First-principles data

AgCu (P4/mmm, No. 123), uniaxial strain ∥ [001]: +3% by DFT (PBEsol) => DOS near EF (about ±0.2 eV) 0.270 states/eV per atom, mean magnitude of the group velocity on the Fermi surface 10.30 10⁵ m/s
TaVSe5 (I4mm) by SCAN => DOS near EF (about ±0.2 eV) 0.630 states/eV per atom
KPrH2 (P-3m1, No. 164), pressurized to 1.5 GPa by DFT (r2SCAN) => DOS near EF (about ±0.2 eV) 1.060 states/eV per atom, mean magnitude of the group velocity on the Fermi surface 1.578 10⁵ m/s, spin polarization near the Fermi level 67.99 %, maximum local spin moment 2.446 Bohr magnetons
VBiAl2O6 (R3, No. 146), in the ScBiAl2O6 lattice by DFT (PBE) => DOS near EF (about ±0.2 eV) 0.541 states/eV per atom, spin polarization near the Fermi level 100 %, maximum local spin moment 1.818 Bohr magnetons
B2 IrAl (Pm-3m) by DFT (PBEsol) (remark: doubtful) => DOS near EF (about ±0.2 eV) 0.238 states/eV per atom
InAuAl2P4 (Pmm2, No. 25) by AM05 => DOS near EF (about ±0.2 eV) 0.359 states/eV per atom
HfSi3C2Ge2 (Pm) by LAK => DOS near EF (about ±0.2 eV) 0.057 states/eV per atom
Ga3AsSb2 (P3m1, No. 156), (0001) in-plane biaxial strain of +1% by PBE+D4 (remark: doubtful) => DOS near EF (about ±0.2 eV) 0.036 states/eV per atom
ordered AlSb0.5P0.5 (P-6m2, No. 187) by PBE+D3(BJ) (remark: doubtful) => DOS near EF (about ±0.2 eV) 0.373 states/eV per atom
WCrP2Cl2 (P-6m2, No. 187) by rev-vdW-DF2 => DOS near EF (about ±0.2 eV) 0.829 states/eV per atom
YNi2B2C (I4/mmm) by DFT-LDA => DOS near EF (about ±0.2 eV) 0.475 states/eV per atom
Hg3Bi2 (Pn-3m) by DFT (PBE) (remark: doubtful) => DOS near EF (about ±0.2 eV) 0.465 states/eV per atom
LaB2 (I4/mmm, No. 139), in the LaC2 lattice by DFT (PBE) => DOS near EF (about ±0.2 eV) 0.445 states/eV per atom, mean magnitude of the group velocity on the Fermi surface 6.585 10⁵ m/s
Ru2Co5Ni (P4/mmm) by DFT (PBE) => DOS near EF (about ±0.2 eV) 1.318 states/eV per atom, spin polarization near the Fermi level -28.36 %, maximum local spin moment 1.647 Bohr magnetons
TiWGe (P-62m) by revPBE => DOS near EF (about ±0.2 eV) 0.854 states/eV per atom
MoGeSi (P4/mmm) by DFT (PBEsol) => DOS near EF (about ±0.2 eV) 0.147 states/eV per atom
Au2PbP2 (Cmcm, No. 63), (001)-plane biaxial strain: +1.5%, cell clamped out of plane by DFT (PBEsol) => DOS near EF (about ±0.2 eV) 0.328 states/eV per atom, average of the two in-plane principal stresses (tension taken as positive) 2.995 GPa
Pd2Pt2GeSi3 (Pm) by DFT (r2SCAN) => DOS near EF (about ±0.2 eV) 0.244 states/eV per atom
YNbInC (P6_3mc, No. 186), in the ScNbInC lattice by DFT (r2SCAN) => DOS near EF (about ±0.2 eV) 0.346 states/eV per atom
AuCd3 (Pm-3m), -1.6% biaxial strain in the (001) plane by DFT-LDA => DOS near EF (about ±0.2 eV) 0.289 states/eV per atom
AgRu3 (Pm-3m, No. 221) by PBE+D3(BJ) => DOS near EF (about ±0.2 eV) 1.385 states/eV per atom, mean magnitude of the group velocity on the Fermi surface 3.582 10⁵ m/s, spin polarization near the Fermi level 17.98 %, Voigt–Reuss–Hill shear modulus 119.4 GPa, Hill-averaged Young's modulus 308.8 GPa, single-crystal elastic constant C11 370.8 GPa
Hg2ZnSe2Te (Immm, No. 71), in the Cd2ZnSe2Te lattice by DFT-LDA => DOS near EF (about ±0.2 eV) 0.407 states/eV per atom
NbAs (P63mc) by WC (remark: doubtful) => DOS near EF (about ±0.2 eV) 0.728 states/eV per atom
TiMo (R-3m, No. 166), pressurized to 1.5 GPa by DFT (PBEsol) => DOS near EF (about ±0.2 eV) 1.259 states/eV per atom, mean magnitude of the group velocity on the Fermi surface 4.264 10⁵ m/s